Simulation summary

Task: estimate the r²SCAN with HSE06 band edges result for the oxygen vacancy in brownmillerite Ca2Al2O5 (site 8c at 0.01 0.75 0.24, in the growth that favours it most) (remark: further charges may be stable).
Answer: defect formation energy at mid-gap 0.19 eV